First-principles data

compound  symmetry  functional  result  observed
Li2BaTe2 (lithium barium telluride)  I4/mmm  DFT (r2SCAN)  calculated least direct gap 1.71 eV  -
Li3TlF6 (lithium thallium fluoride)  R3  hybrid DFT (HSE06)  calculated least direct gap 5.30 eV  -
TlCuThTe3 (thallium copper thorium telluride)  Cmcm  hybrid DFT (HSE06)  calculated least direct gap 1.71 eV  -
Ca6 Ge2 S5 Se3  R3m  hybrid DFT (HSE06)  calculated least direct gap 1.44 eV; density 3.37 g/cm³; energy above competing phases 30 meV/atom  -
Ba2ZnN2 (barium zinc nitride)  I4/mmm  hybrid DFT (HSE06)  calculated least direct gap 1.28 eV; calculated band gap with spin-orbit coupling 1.17 eV  -
fluorite CaF2  -  hybrid DFT (HSE06)  calculated least direct gap 9.62 eV; density 3.17 g/cm³  smallest direct gap = 11.7 eV (fluorite, single crystal, Γ15-Γ1 interband transition, above exciton peak, reflection spectra), density = 3.18 g/cm³ (CaF2 type)
Sb3S4Cl  P21/m  hybrid DFT (HSE06)  calculated least direct gap 1.81 eV; calculated band gap with spin-orbit coupling 1.72 eV  -
TiF2  Fm-3m  r²SCAN+rVV10  calculated least direct gap 2.00 eV  -
Na4HfMo4O16 (sodium hafnium molybdenum oxide)  I4_1/a  hybrid DFT (HSE06)  calculated least direct gap 5.10 eV  -
LaAgSeCl2  Cmcm  hybrid DFT (HSE06)  calculated least direct gap 3.41 eV  -
FeZrS  F-43m  hybrid DFT (HSE06)  calculated least direct gap 2.14 eV  -
O1 S1 Sn2  P4/nmm  hybrid DFT (HSE06)  calculated least direct gap 1.70 eV  -